According to PBEsol ΔSCF on r2SCAN+rVV10 geometries, a P atom (bonded to 4 Ta of the surface) of reacted PH3 (split into P (on Ta) and 3 × H (on Ta)) on bare Ta(110) (coverage 0.81 per nm²) (remark: not checked against measurements; other products may be lower) has a XPS chemical shift of P 2p3/2 vs. P bonded to 3 H in PH3(g) (adsorbate-free surface work function added) of -4.33 eV.
According to all-electron r2SCAN ΔSCF on r2SCAN+rVV10 geometries, a P atom (bonded to 2 H and C) of gaseous (tert-butyl)phosphine (PH2(tBu)) (isolated gas-phase molecule) has a P 2p3/2 chemical shift referenced to the phosphorus atom bonded to 3 H in the free PH3 molecule of -1.04 eV.
According to HSE06 ΔSCF on r2SCAN+rVV10 geometries, a P atom (bonded to 3 H, and to Hf of the surface) of intact adsorbed PH3 on F-terminated amorphous HfO2 (6.7 F nm⁻²) (at a coverage of 0.84/nm²) (remark: not checked against measurements; one small patch, and a learned potential made the glass; the surface is metastable, as it has a lower form; a bond of the surface opens) has a P 2p3/2 chemical shift referenced to the phosphorus atom bonded to 3 H in the free PH3 molecule of 0.30 eV.